First-principles data

## Ti(N(CH3)2)2Cl adsorbed on Si-terminated C54-TiSi2(111)
rev-vdW-DF2 results
remark: some starts fell apart, so it may be short-lived
closest Ti(ads)–Si(surf) contact: 2.60 Å
minimum Ti-Ti bond length between adsorbate and surface: 3.13 Å
closest N(ads)–Si(surf) contact: 1.84 Å
maximum Ti-N bond length within the adsorbate: 2.33 Å
maximum C-N bond length within the adsorbate: 1.49 Å
d_Ti–Cl of the adsorbed species: 2.28 Å